{"compound": "Pd13Sn9", "space_group": "#152", "method": "r²SCAN", "magnetization M [μB/atom]": 0.0}
{"compound": "RuIn3", "space_group": "#136", "method": "r2SCAN+rVV10", "magnetization M [μB/atom]": 0.0}
{"compound": "orthorhombic iridium monosilicide(010)", "method": "r²SCAN", "surface energy σ [J/m^2]": 2.0}
{"compound": "SrAlSiN3", "space_group": "#4", "method": "r2SCAN+rVV10", "incompressibility [GPa]": 174}